First-principles data

Ru3Pt (Imm2), on the lattice of Ru3Ni by SevenNet-0 (machine-learned potential) -> incompressibility 438 GPa
monoclinic BaPd₂As₂ (#12), at a pressure of 3 GPa by PBEsol (remark: doubtful) -> density of electronic states g(E) within roughly 0.2 eV on either side of the Fermi level 0.479 states/eV per atom